compound, space group, case, functional, remark, result
Ru2Si, Pnma, "freestanding 0.87-nm-diameter nanowire oriented along the [100] direction, 24 atoms/cell, cell formula Ru16Si8", r2SCAN meta-GGA, partly reconstructed from the ideal cut, Fermi-level DOS per atom 0.472 states/(eV atom)
adsorbed Ta(HI)(NH)I4 on ε-TaN(10-11) (N termination), -, -, rev-vdW-DF2, "some starts fell apart, so it may be short-lived", q_ads (Bader) -1.16 e; ΔΦ_ads at an area of 1.12 nm² per adsorbate 0.09 eV; harmonic ν_max of the adsorbate 2805 1/cm
AlN(0001) with three OH and one H2O per four surface Al atoms (one adsorbate on each), -, "band of the bend of OH bonded to Al (mixed with the torsion of OH2 bonded to Al; Al-O stretch of OH bonded to Al; the lower in wavenumber of 2 such; 5 modes per cell), slab model with a cell area of 1.0 nm²", rev-vdW-DF2, the slab has an unscreened polarization field, intensity-weighted harmonic frequency ΣI_iω_i/ΣI_i 808 1/cm
"Si/Sn-codoped ZrO2 in the antipolar Pbca phase, 6.25 cation% Si and 6.25 cation% Sn", -, "zero pressure, one Zr28Si2Sn2O64 SQS", r²SCAN+rVV10, -, ECN(O) 3.2; average bond distance of O to its bonded neighbors 2.096 Å
atomic Rh adsorbed on Al/Rh-terminated RhAl(110) precovered with 11.9 Al per nm², -, 1.01 nm² cell, optB88-vdW//rev-vdW-DF2, the same calculation in rev-vdW-DF2 missed its lab check on clean surfaces, formation energy with respect to Rh(s) -2.08 eV; shift in adsorption energy vs. the clean surface (positive if weaker) -3.01 eV
amorphous InZnO_x (In/Zn = 2/1), -, "O atom (bonded to 4 In; 3.36 Å from the defect) at an O vacancy (charge 0; the missing O was bonded to 3 In; nearest metals In at 1.7 Å, In at 2.3 Å, In at 2.5 Å, In at 3.0 Å and In at 3.2 Å)", r2SCAN meta-GGA, such values missed their lab check; a learned potential made the glass; the structure isn't a minimum in HSE06, C_Q(¹⁷O) 2.69 MHz; electric field gradient asymmetry parameter 0.47
amorphous oxide with a metal composition of In:Ga:Zn = 2:3:1, -, "Ga atom (with a share of the trapped electrons; neighbours O at 1.94, 1.97 and 2.03 Å; nearest metal In at 2.80 Å; 4.64 Å from the defect) at interstitial H (charge -1; as a hydroxyl; nearest metals Zn at 2.4 Å, Zn at 2.5 Å, In at 2.6 Å, Ga at 2.9 Å and Ga at 3.3 Å)", LAK on r²SCAN geometries, "such values missed their lab check; a learned potential made the glass; metals trap two of the electrons, and in HSE06 such forms are almost never as stable as charge +1; includes a lasting rearrangement of the glass", ⁷¹Ga NMR quadrupolar coupling parameter C_Q -19.5 MHz; electric field gradient asymmetry parameter 0.75
the aqueous cleavage of the Si-Ge bond of SiH(GeH3)(OH)-GeH3 (a cluster model of SiGe) by water (helped by H3PO4), -, "3 further explicit waters, etchant at 1 mol/L, direct path with no adduct", PBE0-D3(BJ)/SMD//B3LYP-D4, this method missed its lab check; the change with temperature is unreliable; ωB97M-V's barriers for Ge and SiGe are far above those from measured etch rates, "log10 k (Eyring, per bond, k in s⁻¹, 80 °C, 1 M etchant) -2.6; log10 k (Eyring, per bond, k in s⁻¹, 160 °C, 1 M etchant) -1.7"
a free-standing (112) film of 8 cation layers cut from tetragonal (P42/nmc) Hf0.5Zr0.5O2, -, "indexed on a 3.6 × 3.6 × 5.2 Å cell, Hf and Zr in alternate planes, with 1 NH3 taken up on each face per 37 Å² cell", r²SCAN on r²SCAN+rVV10 geometries, not checked against measurements; it may have no barrier to the lower form; sensitive to the arrangement of H; only metastable, absolute vacuum-level difference between the two surfaces 0.13 eV
4H-carborundum, P6_3mc, "silicon-nitrogen pair (SiC–NC), 4H polytype, charge 0, spin 1/2, on the hexagonal site of C and the quasi-cubic site of C, about Cs symmetry, nucleus: N with 4 Si at 1.88 to 1.91 Å, part of the defect, 1.91 Å from the atom with the most spin", PBEsol on HSE06 geometries, this charge is never the stable one, ¹⁴N isotropic hyperfine coupling constant 78.0 MHz; ¹⁴N anisotropic hyperfine constant b (A∥ = a + 2b) 0.63 MHz; ¹⁴N nuclear quadrupole coupling constant -0.82 MHz; spin-up minus spin-down electron count in the atom's Voronoi cell 0.053 electrons
periclase (magnesium monoxide), -, "copper in an interstitial position (Cu_i), q = +1", PBEsol (partly with r²SCAN force constants) + T-matrix, "not checked against measurements; the defect's scattering is probably a little low; a charged defect's resonance can depend on the cell's size; rough, as an atom is too loosely held to be harmonic", "lowest frequency of resonant phonon scattering, identified from phase shifts, sharp or broad 1.1 THz"
amorphous In-Ga-Zn oxide (In:Ga:Zn = 10:1:1), -, "O atom (bonded to 4 In; 3.11 Å from the defect) at an O vacancy holding one H (charge +1; as H on metal; the missing O was bonded to 1 In, 1 Ga and 1 Zn; nearest metals Ga at 1.8 Å, Zn at 2.0 Å, In at 2.2 Å, In at 3.3 Å and In at 3.7 Å)", r2SCAN meta-GGA, "not checked against measurements; a learned potential made the glass; the structure isn't a minimum in HSE06; without the cell's charged background, about 0.2 eV higher per unit of positive charge; with the core hole its sign may differ", "O 1s BE shift (initial state only) vs. mean O BE of the defect-free film 0.17 eV; ΔEB(O 1s, initial state) with respect to the same site in the defect-free cell 0.12 eV"
P monomer on Ru(0001), -, -, RPBE, the same calculation in r2SCAN+rVV10 missed its lab check on barriers, hopping barrier along the easiest diffusion direction 0.444 eV
Cu3Al, Pmmn, "isolated 0.64 nm thick (010) slab, a shorter than b, 5 atomic layers, Al/Cu-terminated on both faces, 300 K, current along [100]", r2SCAN meta-GGA, not checked against measurements, conductance per unit width in the ballistic limit (Fermi energy shifted by -0.2 eV) 9.16 G₀/nm; conductance per unit width in the ballistic limit (Fermi energy shifted by -0.1 eV) 9.53 G₀/nm; conductance per unit width in the ballistic limit (Fermi energy shifted by +0.1 eV) 8.64 G₀/nm; conductance per unit width in the ballistic limit (Fermi energy shifted by +0.2 eV) 8.28 G₀/nm
amorphous In-Ga oxide (In:Ga = 1:2), -, "O atom (bonded to 1 In and 2 Ga; 2.99 Å from the defect) at interstitial H (charge -1; as a hydroxyl; nearest metals Ga at 2.3 Å, Ga at 2.5 Å, In at 2.5 Å, Ga at 2.9 Å and In at 3.0 Å)", r2SCAN meta-GGA, "such values missed their lab check; a learned potential made the glass; metals trap two of the electrons, and in HSE06 such forms are almost never as stable as charge +1; includes a lasting rearrangement of the glass", C_Q(¹⁷O) 5.06 MHz; electric field gradient asymmetry parameter 0.60
In, I4/mmm, "body-centred tetragonal structure, in shear on (011) along [11-1], other stresses relaxed", DFT (PBEsol), "not checked against measurements; in r2SCAN the structure is unstable, or nearly so, even before it's strained; so low a stress is rough, and there may be a later peak; the structure may change to another form before the highest stress; the functionals may not fail in the same way; earlier instabilities weren't tested", engineering shear strain at peak shear stress 28 %
atomic phosphorus adsorbed on the silicon-terminated (011) surface of IrSi, -, "b<a<c axes, P at 1.3 atoms per nm², energetically preferred site", rev-vdW-DF2, -, P height above the topmost atoms of the clean surface 0.88 Å; nearest-neighbor P–Ir distance 2.33 Å; nearest-neighbor P–Si distance 2.65 Å; AIM atomic charge q_P 0.08 e
"SiH2Cl2* dissociation to SiH2Cl* + Cl* on the Ru/Si termination of CsCl-type RuSi(110), O-precovered at 12.3 nm⁻²", -, periodic surface cell of 0.97 square nanometres, harmonic transition-state theory on optB88-vdW//rev-vdW-DF2, "the same calculation in rev-vdW-DF2 missed its lab check on clean surfaces' barriers; the layer has a lower arrangement that the search missed; the surface itself rearranges; the layer rearranges into a higher form than its reference, and a lower one may exist; the search may have missed a lower arrangement of the layer; may include a further rebuilding of the surface; only an estimate, as no saddle converged", "log10 of the reactive sticking coefficient at 300 °C, neglecting site blocking by the layer -18.4"
reaction Ir(acac)(CO)2* + O* → Ir(acac)(CO)* + CO2* on Ir(211) precovered with 7.7 O per nm², -, "1.82 nm² cell, acac: acetylacetonate", optB88-vdW//rev-vdW-DF2, "the same calculation in rev-vdW-DF2 missed its lab check on clean surfaces' barriers; an adsorbed state may be short-lived; it may split as it lands; the path may rise further; only an estimate, as no saddle converged", barrier height from the separately adsorbed reactants 0.90 eV
amorphous InGaZnO4 (cooled at 3 K/ps), -, "O atom (bonded to 2 In and 1 Ga at 1.90 to 2.14 Å), defect-free, quenched sample 6", r2SCAN meta-GGA, such values missed their lab check; a learned potential made the glass, C_Q(¹⁷O) 3.72 MHz; electric field gradient asymmetry parameter 0.60
"hydroxylated monoclinic ZrO2(-111) slab with 2.3 terminal OH, 2.3 bridging OH and 2.3 H2O per nm² of surface", -, "etch step HBr(g) → Br (on 1 Zr) + H (on 1 O) (HBr splitting its H-Br bond, starting over Zr and O), lateral cell size: 1.33 nm²", rev-vdW-DF2//r²SCAN+rVV10, not checked against measurements, "initial-state adsorption energy Ead (negative for binding) -0.37 eV; energy of reaction (infinitely separated reactants to product) -1.40 eV; energy of the same dissociation from the separated reactants to its lowest product found, which may be bonded otherwise than in the equation -1.46 eV"
rhodium monosilicide, Pnma, "migration of the copper interstitial, short axis b, intermediate axis a, long axis c", r2SCAN meta-GGA, -, QTAIM charge of Cu in the ground-state configuration -0.51 e; local magnetic moment on Cu in the most stable configuration 0 μB; ground-state relaxation volume 13.0 Å^3; shortest Cu–Si interatomic distance in the most stable configuration 2.14 Å; shortest Cu–Rh interatomic distance in the most stable configuration 2.47 Å
amorphous GaZnO_x (Ga/Zn = 5/1), -, "O atom (neighbours Ga at 1.81 Å (which has 4 O), Ga at 1.83 Å (5 O), Zn at 2.12 Å (5 O); 2.91 Å from the defect) at an O vacancy holding one H (charge +1; as H on metal; the missing O was bonded to 3 Ga; nearest metals Ga at 1.7 Å, Ga at 2.7 Å, Ga at 2.8 Å, Ga at 3.1 Å and Ga at 3.4 Å)", r²SCAN ΔSCF, "not checked against measurements; a learned potential made the glass; without the cell's charged background, about 0.2 eV higher per unit of positive charge", O 1s XPS binding energy shift vs. the mean over O atoms in the defect-free film -0.44 eV
ligand redistribution HfH3Cl(g) + AlH3(g) → HfH4(g) + AlH2Cl(g), -, -, collision-limit rate theory on r²SCAN-D4//ωB97X-D3(BJ), "not checked against measurements; no saddle was found, and the real rate may be far lower; the pair may be trapped as a complex", upper-bound log₁₀[k∞(100 °C)/(cm³ molec⁻¹ s⁻¹)] -18.4; upper-bound log₁₀[k∞(200 °C)/(cm³ molec⁻¹ s⁻¹)] -16.5; upper-bound log₁₀[k∞(300 °C)/(cm³ molec⁻¹ s⁻¹)] -15.2; upper-bound log₁₀[k∞(400 °C)/(cm³ molec⁻¹ s⁻¹)] -14.3
amorphous Zr2Al2O7, -, "reaction Zr-O + H2 → Zr-H + H-O of one molecule with one Zr-O bond, at one 2.21 Å bond picked as typical, with the attacked Zr bonded to 7 O, and the leaving O to 2 Al and 1 Zr at angles of 97° and 139° to the bond", transition-state theory on r²SCAN+rVV10, "not checked against measurements; a learned potential made the glass; the search is unsure in glasses with a metal; includes the molecule's move from another atom, where it may react more easily; rough, as the saddle's unstable mode wasn't resolved; the attacked bond doesn't fully break; a higher saddle may lie on the way; no tunnelling or back reaction", base-10 logarithm of the unimolecular rate constant in s⁻¹ for reaction of the pre-reactive complex at 400 °C 2.4; base-10 logarithm of the unimolecular rate constant in s⁻¹ for reaction of the pre-reactive complex at 900 °C 6.5
gaseous BHEt2, -, name: diethylborane, binary-encounter-Bethe (BEB) theory on G0W0 levels//ωB97X-D3(BJ), not checked against measurements, "electron-impact ionization rate constant (Maxwellian EEDF, Te = 2 eV) 2.2e-16 m³/s; electron-impact ionization rate constant (Maxwellian EEDF, Te = 3 eV) 2.3e-15 m³/s; electron-impact ionization rate constant (Maxwellian EEDF, Te = 5 eV) 1.7e-14 m³/s; electron-impact ionization rate constant (Maxwellian EEDF, Te = 10 eV) 9.8e-14 m³/s"
monoclinic hafnium(IV) oxide, P2_1/c, "lithium-titanium pair (Li_i–Ti_Hf), lowest-energy structure taken separately for each charge", HSE06 hybrid DFT, the supercell may bias an open shell's anisotropy; not checked against measurements, "change in defect formation energy at -1.5% volumetric strain under hydrostatic deformation, charge state 0 -6 meV; change in defect formation energy at +1.5% volumetric strain under hydrostatic deformation, charge state 0 7 meV; formation energy at -2% (001) biaxial strain relative to the unstrained crystal, q = 0 -12 meV; formation energy at +2% (001) biaxial strain relative to the unstrained crystal, q = 0 -24 meV; formation energy relative to the unstrained crystal at -1% strain under [100] uniaxial stress, defect charge 0 12 meV; formation energy relative to the unstrained crystal at +1% strain under [100] uniaxial stress, defect charge 0 -14 meV"
cubic (B1) Al0.67Sc0.33N with 4.17% cation-site Zn and 4.17% anion-site O substitution, -, "zero pressure, one Al30Sc16Zn2N46O2 SQS", DFT-LDA, not checked against measurements, a 4.186 Å
reaction Co(cyclo[C(CHCH3)CHCHCHCH])(EtCp)* → Co(EtCp)* + cyclo[C(CHCH3)CHCHCHCH]* on Co/Si-terminated CoSi2(110), -, -, RPBE//rev-vdW-DF2, this method puts whole depositions too far uphill, "surface reaction energy ΔE, each adsorbate in its own cell -2.22 eV"
"SiO2 (amorphous, surface OH: 4.1 nm⁻²)", -, "band of the antisymmetric Si-C stretch of CH3 bonded to Si (mixed with the skeletal bend at Si bonded to two C, Cl and O; one mode per cell) at the reacting site after the step O-H* + SiMe3Cl → O-SiMe2Cl* + CH4, slab model with a cell area of 1.5 nm²", DFT (PBEsol), "one small patch, and a learned potential made the glass; the product may have lower forms", average length of the stretching bonds 1.848 Å
bare Ta(110), -, "surface Ta atom (bonded to H and 10 Ta; level with the adsorbate-free surface's top heavy atom; one of 4 alike) beside reacted H2S (split into S (on Ta) and 2 × H (on Ta)), coverage 0.81 per nm²", r²SCAN ΔSCF on r²SCAN+rVV10 geometries, other products may be lower, BE(Ta 4f7/2) relative to the Fermi edge with single-line experimental calibration 21.92 eV; Ta 4f7/2 binding energy shift relative to the substrate peak 0.35 eV; Ta 4f7/2 BE shift from the substrate line (initial-state part only) 0.45 eV; final-state relaxation term in BE(Ta 4f7/2) − BE(substrate Ta 4f7/2) -0.10 eV
short-circuited W(110)/Hf0.5Zr0.5O2(001)/W(110) capacitor with a polar Pca2_1 film, -, "8 cation planes thick, ordered alloy, bcc W strained to fit the film, abrupt single-domain model, polarization counted from cubic fluorite, polarized from bottom to top, with one added H atom in the bottom electrode, one per 79 Å², neutral cell, planes counted from the interface that the polarization points away from", r²SCAN+rVV10, not checked against measurements, local density of states at the Fermi energy in cation plane 7 0.0082 per eV per cation; local density of states at the Fermi energy in cation plane 8 0.21 per eV per cation